Calculated properties

At the r2SCAN+SOC level, the RhYMg (10-10) surface in #189 (6.3 Å film) shows an electronic DOS in a window of about ±0.2 eV centered on the Fermi energy of 0.389 states/eV per atom. According to r2SCAN meta-GGA, neutral O at an interstitial site in NbTa5As3P3 in #156 (36-atom cell) has an electronic DOS in a window of about ±0.4 eV centered on the Fermi energy of 0.159 states/eV per atom. According to DFT-LDA, KNbO3 in Amm2 has a calculated VBM–CBM gap of 2.16 eV. According to WC, In4AuPdSr2 in #38 has an electronic DOS in a window of about ±0.2 eV centered on the Fermi energy of 0.420 states/eV per atom.